Calculated properties

Formula	Space group	Case	Method	Result
Mg3ScZn8	P3m1	-	HSE06 hybrid DFT	density of states within about 0.4 eV of the Fermi energy 0.285 states/eV per atom
SnGeSi2O8	P2/m	Sb substituting for Sn, 1 in 4	r2SCAN meta-GGA	lattice constant a 4.389 Å; cell parameter along the b axis 2.860 Å; lattice constant c 8.852 Å; mean distance between the dopant and its 6 nearest neighbours 2.055 Å; atomic volume change ΔΩ/Ω0 0.933 %